Q: What does Boltzmann transport at a constant relaxation time (r2SCAN's bands fitted to HSE06's, with spin-orbit coupling) give for orthorhombic Na2PdO2 [Immm] (temperature: 600, bands: hse06, doping: 19)?
A: The thermopower at 600 K for 10¹⁹ cm⁻³ hole doping within the constant scattering time approximation is 618 uV/K, the conductivity effective mass m*_c for 10¹⁹ cm⁻³ p-type doping at 600 K is 2.79 m0, the Fermi surface complexity factor at a hole concentration of 10¹⁹ cm⁻³ and 600 K is 3.2, the maximum p-type power factor at 600 K (τ = 10 fs) is 52.4 μW/(cm K²), the (S²σ)_max for hole doping along the highest-PF axis (CRTA, τ = 10 fs, T = 600 K) is 137.5 μW/(cm K²) and the p-type power factor anisotropy at 600 K (best-axis peak over worst-axis value at the same doping) is 17.0.

Q: What does Boltzmann transport at a constant relaxation time (r2SCAN's bands fitted to HSE06's, with spin-orbit coupling) give for monoclinic RhSnS [P21/c] (temperature: 600, bands: hse06, doping: 19)?
A: The thermopower at 600 K for 10¹⁹ cm⁻³ hole doping within the constant scattering time approximation is 392 uV/K, the conductivity effective mass m*_c for 10¹⁹ cm⁻³ p-type doping at 600 K is 0.47 m0, the Fermi surface complexity factor at a hole concentration of 10¹⁹ cm⁻³ and 600 K is 3.6, the maximum p-type power factor at 600 K (τ = 10 fs) is 29.9 μW/(cm K²), the (S²σ)_max for hole doping along the highest-PF axis (CRTA, τ = 10 fs, T = 600 K) is 33.7 μW/(cm K²) and the p-type power factor anisotropy at 600 K (best-axis peak over worst-axis value at the same doping) is 1.2.

Q: What does Boltzmann transport at a constant relaxation time (r2SCAN's bands fitted to HSE06's, with spin-orbit coupling) give for rhombohedral SbSiTe3 [R-3] (temperature: 600, bands: hse06, doping: 19)?
A: The thermopower at 600 K for 10¹⁹ cm⁻³ hole doping within the constant scattering time approximation is 367 uV/K, the conductivity effective mass m*_c for 10¹⁹ cm⁻³ p-type doping at 600 K is 0.54 m0, the Fermi surface complexity factor at a hole concentration of 10¹⁹ cm⁻³ and 600 K is 2.0, the maximum p-type power factor at 600 K (τ = 10 fs) is 19.2 μW/(cm K²), the (S²σ)_max for hole doping along the highest-PF axis (CRTA, τ = 10 fs, T = 600 K) is 21.7 μW/(cm K²) and the p-type power factor anisotropy at 600 K (best-axis peak over worst-axis value at the same doping) is 1.5.

Q: What does Boltzmann transport at a constant relaxation time (r2SCAN's bands fitted to HSE06's, with spin-orbit coupling) give for tetragonal MgBeSn2P4 [I-4] (temperature: 600, bands: hse06, doping: 19)?
A: The thermopower at 600 K for 10¹⁹ cm⁻³ hole doping within the constant scattering time approximation is 422 uV/K, the conductivity effective mass m*_c for 10¹⁹ cm⁻³ p-type doping at 600 K is 0.56 m0, the Fermi surface complexity factor at a hole concentration of 10¹⁹ cm⁻³ and 600 K is 3.7, the maximum p-type power factor at 600 K (τ = 10 fs) is 41.8 μW/(cm K²), the (S²σ)_max for hole doping along the highest-PF axis (CRTA, τ = 10 fs, T = 600 K) is 42.3 μW/(cm K²) and the p-type power factor anisotropy at 600 K (best-axis peak over worst-axis value at the same doping) is 1.0.

Task: estimate the Boltzmann transport at a constant relaxation time (r2SCAN's bands fitted to HSE06's, with spin-orbit coupling) result for LaGaSe2 [Pm] (temperature: 600, bands: hse06, doping: 19).
Answer: thermopower at 600 K for 10¹⁹ cm⁻³ hole doping within the constant scattering time approximation 312 uV/K, conductivity effective mass m*_c for 10¹⁹ cm⁻³ p-type doping at 600 K 0.42 m0, Fermi surface complexity factor at a hole concentration of 10¹⁹ cm⁻³ and 600 K 1.5, maximum p-type power factor at 600 K (τ = 10 fs) 19.5 μW/(cm K²), (S²σ)_max for hole doping along the highest-PF axis (CRTA, τ = 10 fs, T = 600 K) 28.5 μW/(cm K²) and p-type power factor anisotropy at 600 K (best-axis peak over worst-axis value at the same doping) 2.6

Q: What does Boltzmann transport at a constant relaxation time (r2SCAN's bands fitted to HSE06's, with spin-orbit coupling) give for Cu2ZnSiTe2Se2 [C2] (temperature: 600, bands: hse06, doping: 19)?
A: The thermopower at 600 K for 10¹⁹ cm⁻³ hole doping within the constant scattering time approximation is 376 uV/K, the conductivity effective mass m*_c for 10¹⁹ cm⁻³ p-type doping at 600 K is 0.62 m0, the Fermi surface complexity factor at a hole concentration of 10¹⁹ cm⁻³ and 600 K is 1.9, the maximum p-type power factor at 600 K (τ = 10 fs) is 28.4 μW/(cm K²), the (S²σ)_max for hole doping along the highest-PF axis (CRTA, τ = 10 fs, T = 600 K) is 33.5 μW/(cm K²) and the p-type power factor anisotropy at 600 K (best-axis peak over worst-axis value at the same doping) is 1.3.

Task: estimate the Boltzmann transport at a constant relaxation time (r2SCAN's bands fitted to HSE06's, with spin-orbit coupling) result for orthorhombic Li2PdO2 [Immm] (temperature: 600, bands: hse06, doping: 19).
Answer: thermopower at 600 K for 10¹⁹ cm⁻³ hole doping within the constant scattering time approximation 589 uV/K, conductivity effective mass m*_c for 10¹⁹ cm⁻³ p-type doping at 600 K 1.91 m0, Fermi surface complexity factor at a hole concentration of 10¹⁹ cm⁻³ and 600 K 4.1, maximum p-type power factor at 600 K (τ = 10 fs) 58.9 μW/(cm K²), (S²σ)_max for hole doping along the highest-PF axis (CRTA, τ = 10 fs, T = 600 K) 83.6 μW/(cm K²) and p-type power factor anisotropy at 600 K (best-axis peak over worst-axis value at the same doping) 3.7

Task: estimate the Boltzmann transport at a constant relaxation time (r2SCAN's bands fitted to HSE06's, with spin-orbit coupling) result for Pb3CdSe4 [R-3m] (temperature: 600, bands: hse06, doping: 19).
Answer: thermopower at 600 K for 10¹⁹ cm⁻³ hole doping within the constant scattering time approximation 192 uV/K, conductivity effective mass m*_c for 10¹⁹ cm⁻³ p-type doping at 600 K 0.24 m0, Fermi surface complexity factor at a hole concentration of 10¹⁹ cm⁻³ and 600 K 0.8, maximum p-type power factor at 600 K (τ = 10 fs) 5.4 μW/(cm K²), (S²σ)_max for hole doping along the highest-PF axis (CRTA, τ = 10 fs, T = 600 K) 19.5 μW/(cm K²) and p-type power factor anisotropy at 600 K (best-axis peak over worst-axis value at the same doping) 1.3

Q: What does Boltzmann transport at a constant relaxation time (r2SCAN's bands fitted to HSE06's, with spin-orbit coupling) give for orthorhombic Th2Se5 [Pbcn] (temperature: 600, bands: hse06, doping: 19)?
A: The thermopower at 600 K for 10¹⁹ cm⁻³ hole doping within the constant scattering time approximation is 502 uV/K, the conductivity effective mass m*_c for 10¹⁹ cm⁻³ p-type doping at 600 K is 0.20 m0, the Fermi surface complexity factor at a hole concentration of 10¹⁹ cm⁻³ and 600 K is 42.2, the maximum p-type power factor at 600 K (τ = 10 fs) is 187.0 μW/(cm K²), the (S²σ)_max for hole doping along the highest-PF axis (CRTA, τ = 10 fs, T = 600 K) is 280.8 μW/(cm K²) and the p-type power factor anisotropy at 600 K (best-axis peak over worst-axis value at the same doping) is 190.4.

Q: What does Boltzmann transport at a constant relaxation time (r2SCAN's bands fitted to HSE06's, with spin-orbit coupling) give for CuGePS [R3m] (temperature: 600, bands: hse06, doping: 19)?
A: The thermopower at 600 K for 10¹⁹ cm⁻³ hole doping within the constant scattering time approximation is 397 uV/K, the conductivity effective mass m*_c for 10¹⁹ cm⁻³ p-type doping at 600 K is 0.54 m0, the Fermi surface complexity factor at a hole concentration of 10¹⁹ cm⁻³ and 600 K is 2.9, the maximum p-type power factor at 600 K (τ = 10 fs) is 24.3 μW/(cm K²), the (S²σ)_max for hole doping along the highest-PF axis (CRTA, τ = 10 fs, T = 600 K) is 30.6 μW/(cm K²) and the p-type power factor anisotropy at 600 K (best-axis peak over worst-axis value at the same doping) is 2.6.

Task: estimate the Boltzmann transport at a constant relaxation time (r2SCAN's bands fitted to HSE06's, with spin-orbit coupling) result for monoclinic K2ThS3 [C2/m] (temperature: 600, bands: hse06, doping: 19).
Answer: thermopower at 600 K for 10¹⁹ cm⁻³ hole doping within the constant scattering time approximation 608 uV/K, conductivity effective mass m*_c for 10¹⁹ cm⁻³ p-type doping at 600 K 11.2 m0, Fermi surface complexity factor at a hole concentration of 10¹⁹ cm⁻³ and 600 K 0.4, maximum p-type power factor at 600 K (τ = 10 fs) 9.9 μW/(cm K²), (S²σ)_max for hole doping along the highest-PF axis (CRTA, τ = 10 fs, T = 600 K) 13.9 μW/(cm K²) and p-type power factor anisotropy at 600 K (best-axis peak over worst-axis value at the same doping) 3.2